First-principles data

DFT-PBEsol gives RbBiO3 [Pm-3m] a lowest zone-centre optic mode frequency (negative when imaginary) of 106.1 cm⁻¹. DFT-PBE gives BaSrHfZrO6 [#47] ([001], [010] shear strain component = +2.25%) (remark: doubtful: the cells may differ in a second way, such as a distortion that only some of them made, so their differences needn't come from the stated change) an electron effective mass m* of 0.48 m0.